Computed values

triclinic CsAgAu2Se2 [#2]
functional: DFT (PBEsol)
E_rel (reference: C2/m ordering, 67% unlike pairs): 0.009 meV per atom

monoclinic FrAgCu2S2 [#15], ordered C2/c structure
functional: DFT (r2SCAN)
E_rel (reference: C2/m ordering, 67% unlike pairs): 1.473 meV per atom

monoclinic HfSnPt2S8 [#15]
functional: hybrid DFT (HSE06)
remark: doubtful: it includes the strain energy of another functional's geometry
E_rel (reference: C2/m ordering, 67% unlike pairs): -5.311 meV per atom

monoclinic Cd3ZnHg2O6 [#15]
functional: DFT (PBEsol)
E_rel (reference: C2/m ordering, 67% unlike pairs): 1.099 meV per atom

monoclinic Ti6AlGa2N3 [#15]
functional: HSE12s
remark: doubtful: it includes the strain energy of another functional's geometry
E_rel (reference: C2/m ordering, 67% unlike pairs): -0.018 meV per atom